At the WC level, F_O (site 2 of 2) in 9R-BaRuO3 (1 in 18) (remark: doubtful: it includes the strain energy of another functional's geometry) shows an energy of substitution of -0.79 eV.

According to SevenNet-l3i5 (machine-learned potential), Cu_As (6-fold site) in As2Se3 in C2/m (1 in 12) (remark: doubtful: it includes the strain energy of another functional's geometry) has an energy of substitution of 0.40 eV.

At the r2SCAN level, Cd_Hg in AgHg2TlS4 in I-42m (1 in 8) shows an energy of substitution of -1.16 eV.

At the HSE06 level, In_Hg in Rb2NaHgF6 in Fm-3m (1 in 4) (remark: doubtful: it includes the strain energy of another functional's geometry) shows an energy of substitution of -7.29 eV.

At the GAM level, Rh substituting for In in InSiTe3 in P-31m (1 in 6) (remark: doubtful: it includes the strain energy of another functional's geometry) shows an energy of substitution of -0.03 eV.

At the PBEsol level, Cs_Rb (next to 1 S and 5 Se) in Rb2Sb2SSe3 in P1 (1 in 8) shows an energy of substitution of -0.03 eV.

According to r2SCAN, Cd_Zn (site 2 of 2) in MgZn3O4 in Cmmm (1 in 12) has an energy of substitution of 1.30 eV.

At the PBEsol level, B substituting for Al (site 2 of 3) in InAl3P4 in Pm (1 in 12) shows an energy of substitution of 1.43 eV.

According to SevenNet-0 (machine-learned potential), In_Ge in BeCdGeO4 in I-4 (1 in 5) has an energy of substitution of 2.93 eV.

According to PET-OMat-S (machine-learned potential), Al_Ni in CuAl2-type Ta2Ni (1 in 8) has an energy of substitution of 0.46 eV.

At the PBEsol level, Ge_Nb in NbAu2 in P6/mmm (1 in 9) (remark: doubtful) shows an energy of substitution of 1.35 eV.

According to optB86b-vdW, Cd_Pd in Hf2PdCu2 in P4/mbm (1 in 6) (remark: doubtful: it includes the strain energy of another functional's geometry) has an energy of substitution of 0.93 eV.

According to r2SCAN+SOC, Nb_Zr (site 1 of 2) in Hf4Zr3Ti in Pmn21 (1 in 12) (remark: doubtful: it includes the strain energy of another functional's geometry) has an energy of substitution of 0.52 eV.

According to PET-OMat-S (machine-learned potential), Br_Se (site 2 of 5) in Hf5S3Se5Te2 in P3m1 (1 in 15) (remark: doubtful: it includes the strain energy of another functional's geometry) has an energy of substitution of 0.01 eV.

According to PET-MAD-S 1.6 (machine-learned potential), Pb_Mg in Mg2Pd3Sn3 in P63/mcm (1 in 8) has an energy of substitution of 1.45 eV.

At the PBEsol level, Sb_V in orthorhombic V2O5 in Pmmn (1 in 8) (remark: doubtful) shows an energy of substitution of 4.68 eV.

According to MACE-MPA-0 (machine-learned potential), P substituting for N (site 3 of 3) in Ti2Nb2CN3 in P4mm (1 in 12) has an energy of substitution of 1.87 eV.

According to HSE06, Zn_Li (site 1 of 2) in Li2BeSiTe4 in I-4 (1 in 8) (remark: doubtful: it includes the strain energy of another functional's geometry) has an energy of substitution of 2.34 eV.

According to HSE06, Cu_Ir in A15 Mo3Ir (1 in 8) has an energy of substitution of 0.95 eV.

At the r2SCAN level, F_O (next to 1 Ru) in hexagonal perovskite Ba3CaRu2O9 (1 in 18) (remark: not the ground state; doubtful: it includes the strain energy of another functional's geometry) shows an energy of substitution of -1.44 eV.

At the LDA level, Ni_Zn in Cu2ZnGeTe4 in I-4 (1 in 4) (remark: doubtful: it includes the strain energy of another functional's geometry) shows an energy of substitution of 0.99 eV.

According to PBEsol, Zr_Hf (9-fold site) in Hf2MoPtSi2 in Pmn21 (1 in 8) has an energy of substitution of -0.19 eV.

At the SevenNet-l3i5 (machine-learned potential) level, a vanadium atom occupying a tantalum lattice site (site 3 of 3) in ZrTa5Al2C4 in P-3m1 (1 in 20) shows an energy of substitution of 0.63 eV.

At the r2SCAN level, P_C in Sc2ZrAlC in P4/mmm (1 in 6) shows an energy of substitution of 0.51 eV.